DFT results

Q: What does PBEsol ΔSCF on r2SCAN geometries give for the Ge_Al-N_i complex in 2H-AlN (charge -2, atom: N with 1 Ge at 1.76 Å and 4 Al at 2.03 to 2.09 Å, part of the defect) (remark: such values missed their lab check)?
A: The EB(N 1s) − EB(N 1s, perfect crystal) is -2.25 eV.

Q: What does RPBE ΔSCF on r2SCAN+rVV10 geometries give for an N atom (bonded to 2 C and Zr) of intact adsorbed Zr(NMe2)4 on clean Ru(0001) surface (adsorbed at a surface density of 0.99 × 10¹⁴ per cm²) (remark: not checked against measurements; the hole is probably overscreened in this small cell; a charge-transfer final state, so the main line may lie higher)?
A: The N 1s XPS chemical shift vs. N bonded to 2 C and Zr in gas-phase Zr[N(CH3)2]4 (adsorbate-free surface work function added) is -0.05 eV.

Task: estimate the r2SCAN ΔSCF on r2SCAN+rVV10 geometries result for an N atom (in FN; bonded to F, and to Ir of the surface) of reacted NF3 (split into FN (on Ir) and 2 × F (on Ir)) on clean Ir(111) surface (adsorbed at a surface density of 0.98 × 10¹⁴ per cm²) (remark: not checked against measurements; other products may be lower).
Answer: work-function-corrected N 1s binding energy shift vs. N with 3 bonded F neighbours in NF3 vapour (Φ of the adsorbate-free surface added) -10.48 eV, initial-state N 1s CLS vs N bonded to 3 F in NF3(g), after adding Φ of the adsorbate-free surface -4.18 eV and core-hole relaxation component of the nitrogen 1s binding energy shift relative to N bonded to 3 F in an isolated NF3 molecule, vacuum-aligned by adding the work function of the adsorbate-free slab -6.30 eV

Task: estimate the PBEsol ΔSCF on r2SCAN+rVV10 geometries result for an N atom (in a molecule with no bond to the surface; bonded to 2 H and C) of intact adsorbed aniline on amorphous SiO2 with a surface Si-CH3 density of 4.1 nm⁻² (adsorbed at a surface density of 0.69 × 10¹⁴ per cm²) (remark: not checked against measurements; one small patch, and a learned potential made the glass).
Answer: ΔEB(N 1s) relative to N bound to 2 H and C in aniline vapor -1.71 eV